DFT results

When Fe$_{4}$CoSiB$_{2}$ [I4/mcm, no. 140] is calculated with DFT (r2SCAN), the self-consistent anisotropy field in r2SCAN is 0.5 T, the self-consistent magnetic hardness κ in r2SCAN is 0.39, the self-consistent bound on the energy product in r2SCAN is 390 kJ/m³ and the magnetisation μ0M in r2SCAN is 1.53 T.

When MnFeO$_{3}$ [C2/c, no. 15] is calculated with r2SCAN+U, the formation energy is -1.82 eV/atom.

We ran r2SCAN+rVV10 on AgScZrTe$_{4}$ [P2/m, no. 10] and found that its density is 6.28 g/cm³, its cohesive energy is 4.32 eV/atom and its states at Fermi level is 0.02 per eV per atom.

When NaCdInBi$_{2}$ [P2/m, no. 10] is calculated with r2SCAN+rVV10, the formation energy is -0.17 eV/atom.

We ran r2SCAN+rVV10 on BaTi(BO$_{3}$)$_{2}$ [R$\bar{3}$c, no. 167] and found that its net magnetic moment is 0.00 μB/atom.

We ran DFT (r2SCAN) on Mn$_{3}$CoGa$_{2}$ [Cmmm, no. 65] and found that its net magnetic moment is 2.06 μB/atom.

When Ba$_{2}$MoN$_{2}$ [R$\bar{3}$, no. 148] is calculated with r2SCAN+rVV10, the formation energy is -0.75 eV/atom.

We ran optB86b-vdW on Sn$_{2}$Sb$_{2}$Se$_{5}$ [P$\bar{3}$m1, no. 164] and found that its density is 5.96 g/cm³, its energy above competing phases is 2 meV/atom and its states at Fermi level is 0.00 per eV per atom.

We ran DFT (r2SCAN) on CuIr2O5 [Pmma] and found that its largest atomic moment is 0.55 μB, its magnetisation is 0.00 T, its size of the spin polarisation at Fermi level is 0.00 % and its lead of parallel spins over the best other order is -40 meV per magnetic atom.

We ran DFT (r2SCAN) on Sc$_{2}$MoO$_{5}$ [P4$_{2}$/m, no. 84] and found that its net magnetic moment is 0.00 μB/atom.

We ran r2SCAN+rVV10 on Ga$_{2}$TaTe$_{5}$ [P2$_{1}$/m, no. 11] and found that its largest atomic moment is 0.23 μB, its magnetisation is 0.00 T, its size of the spin polarisation at Fermi level is 0.00 % and its lead of parallel spins over the best other order is -8 meV per magnetic atom.

When ScMo2N3 [C2/m] is calculated with DFT (r2SCAN), the computed band gap is 0.00 eV.

We ran DFT (r2SCAN) on the (210) surface of Mn3SiB [Pm-3m] and found that its surface energy is 1.36 J/m2.

When PbSnSe$_{2}$ [R$\bar{3}$m, no. 166] is calculated with r2SCAN+rVV10, the density is 7.20 g/cm³, the energy above competing phases is 26 meV/atom and the cohesive energy is 3.54 eV/atom.

When Co$_{5}$AsO$_{8}$ [R$\bar{3}$m, no. 166] is calculated with r2SCAN+U, the net magnetic moment is 0.14 μB/atom.

We ran DFT (r2SCAN) on CoAl$_{2}$Si [P$\bar{3}$c1, no. 165] and found that its net magnetic moment is 0.00 μB/atom.

We ran DFT (r2SCAN) on Zn$_{3}$BN$_{3}$ [P2$_{1}$3, no. 198] and found that its net magnetic moment is 0.00 μB/atom.

When CsLiCl2 [P3121] is calculated with PBE0, the formation energy is -2.05 eV/atom.

When Y$_{2}$Mn$_{2}$O$_{5}$ [P$\bar{4}$m2, no. 115] is calculated with r2SCAN+U, the volume is 14.0 Å³/atom.

When NiPd$_{11}$Tl$_{4}$H$_{3}$ [P4mm, no. 99] is calculated with DFT (r2SCAN), the shear modulus is 46 GPa and the Young's modulus is 125 GPa.

We ran DFT (r2SCAN) on Pd$_{5}$Ge [C2/m, no. 12] and found that its net magnetic moment is 0.00 μB/atom.

When a Th$_{3}$Fe$_{14}$Be(21$\bar{3}$0) slab [P$\bar{6}$2m, no. 189] is calculated with DFT (r2SCAN), the surface energy is 1.93 J/m2.

We ran r2SCAN+U on Sr$_{2}$NiRhO$_{6}$ [Fm$\bar{3}$m, no. 225] and found that its volume is 12.0 Å³/atom.

We ran DFT (r2SCAN) on V$_{2}$CuSn [P2$_{1}$/m, no. 11] and found that its density is 7.81 g/cm³, its energy above competing phases is 65 meV/atom, its cohesive energy is 4.19 eV/atom and its states at Fermi level is 0.50 per eV per atom.

We ran r2SCANh on perovskite SrHfS3 [Pnma] and found that its volume is 22.8 Å³/atom.

When CaPt3P2F2 [C2/m] (no spin) is calculated with DFT (r2SCAN), the volume is 15.9 Å³/atom.

We ran DFT (r2SCAN) on AuGaGeO$_{5}$ [Pmma, no. 51] and found that its density is 6.59 g/cm³ and its cohesive energy is 4.37 eV/atom.

When CsAlSn$_{4}$S$_{10}$ [P$\bar{1}$, no. 2] is calculated with r2SCAN+rVV10, the volume is 25.9 Å³/atom.

We ran r2SCAN+DMFT at 600 K with J = 1.05 eV and a fixed double counting on Hf$_{3}$FeCo$_{2}$N [Fd$\bar{3}$m, no. 227] (j: 1.05, double counting: fixed, kelvin: 600) and found that its magnetic ions' share of the states at the poorer edge of the gap by DMFT, taken as 0 if there is no gap or a wide band sets it is 0.00 %.

When LaFe$_{2}$Ge$_{2}$ [I4/mmm, no. 139] is calculated with DFT (r2SCAN), the shear modulus is 46 GPa and the Young's modulus is 120 GPa.

We ran DFT (r2SCAN) on Nd$_{2}$AlMoO$_{6}$ [P2$_{1}$/c, no. 14] (remark: 4f moments left out) and found that its net magnetic moment is 0.00 μB/atom.

We ran DFT (r2SCAN) on a TiBe(210) slab [Pm$\bar{3}$m, no. 221] and found that its work function is 3.92 eV.